## orthorhombic cesium sodium mercury sulfide (CsNaHgS2) (Cmme, #67), In dopant on a Hg site (In_Hg), sublattice concentration 1/6
DFT-r2SCAN results
net spin magnetisation per cell: 1 μB
max. atomic spin moment m_s: 0.169 μB

## YBiO2F2 (P-4m2), neutral Y vacancy, 24-atom cell
DFT-r2SCAN results
net spin magnetisation per cell: 1 μB
max. atomic spin moment m_s: 0.208 μB

## K2NiF4-type Ba2ZrO4, Lu dopant on a Ba site (Lu_Ba), sublattice concentration 1/10
DFT-r2SCAN results
remark: doubtful
net spin magnetisation per cell: 0.111 μB
max. atomic spin moment m_s: 0.010 μB

## B2 FeAl, Pt dopant on an Al site (Pt_Al), sublattice concentration 1/16
WC results
remark: doubtful
net spin magnetisation per cell: 9.328 μB

## tetragonal rubidium sodium tantalum oxide (RbNaTa2O6) (P4/mmm, #123), neutral O vacancy (V_O) (2-fold site), calculated in a cell of 30 atoms
BLYP results
remark: doubtful
net spin magnetisation per cell: 0.365 μB
max. atomic spin moment m_s: 0.087 μB

## cubic IrCoGa2 intermetallic (Fm-3m, #225), neutral antisite Ir on the Ga sublattice (Ir_Ga), calculated in a cell of 32 atoms
DFT-r2SCAN results
remark: doubtful
net spin magnetisation per cell: 10.28 μB

## SiCl2 (Pnma), As substituting for Si, 1 in 8
DFT (LDA) results
remark: doubtful
net spin magnetisation per cell: 0.141 μB
max. atomic spin moment m_s: 0.014 μB

## orthorhombic rubidium zinc germanide (Rb2ZnGe) (Cmcm, #63), neutral antisite Zn on the Ge sublattice (Zn_Ge), calculated in a cell of 32 atoms
DFT-PBEsol results
remark: doubtful
net spin magnetisation per cell: 0.260 μB
max. atomic spin moment m_s: 0.021 μB

## CoC4N2H4Cl2, Si dopant on a C site (Si_C) in a sheet, sublattice concentration 1/8
DFT-r2SCAN results
remark: doubtful: the run may have ended in a false, metastable or unconverged electronic or spin state
net spin magnetisation per cell: 4 μB
max. atomic spin moment m_s: 2.606 μB

## YSc4In3N8 (Cm), C substituting for N (site 7 of 8), 1 in 16
DFT-r2SCAN results
net spin magnetisation per cell: 1 μB
max. atomic spin moment m_s: 0.433 μB

## cubic magnesium carbide (Mg2C) (Fm-3m, #225), Pd dopant on a Mg site (Pd_Mg), 6.25% Pd doping
DFT-r2SCAN results
remark: doubtful: the moment doesn't fit the electron count, so bands are partly filled on this k-mesh
net spin magnetisation per cell: 1.476 μB
max. atomic spin moment m_s: 0.349 μB

## rhombohedral MnB2TiO6 (R-3, #148), neutral Li interstitial defect (Li_i), calculated in a cell of 40 atoms
PBEsol+U results
net spin magnetisation per cell: 21 μB
max. atomic spin moment m_s: 4.660 μB

## rhombohedral sodium silver bismuth bromide (NaAg2BiBr6) (R3, #146), Ca dopant on a Na site (Ca_Na), sublattice concentration 1/4
DFT-r2SCAN results
net spin magnetisation per cell: 1 μB
max. atomic spin moment m_s: 0.153 μB

## rhombohedral cesium rubidium yttrium iodide (CsRb2YI6) (R3, #146), Te dopant on an I site (Te_I) (site 1 of 2), sublattice concentration 1/18
MS-B86bl results
net spin magnetisation per cell: 1 μB
max. atomic spin moment m_s: 0.424 μB

## orthorhombic MoIn2SbO8 (Cmmm, #65), neutral O vacancy (V_O) (next to 1 In, 1 Mo and 1 Sb), calculated in a cell of 24 atoms
DFT-PBEsol results
remark: not the ground state
net spin magnetisation per cell: 0.000 μB
max. atomic spin moment m_s: 0.000 μB

## orthorhombic Mg2SiO4 (Cmc2_1, #36), Mn dopant on a Si site (Mn_Si), sublattice concentration 1/6
DFT-PBEsol results
net spin magnetisation per cell: 3 μB
max. atomic spin moment m_s: 2.463 μB